DFT results

According to r2SCAN+D4, Ta₂S [P4/nmm] has a density of 12.78 g/cm^3, a formation energy with respect to competing phases of 55 meV atom⁻¹ and a total DOS at the Fermi energy of 0.63 per eV per atom.
According to r²SCAN, RuPt₂ [P-3m1] has a cell volume per atom of 14.7 A^3/atom.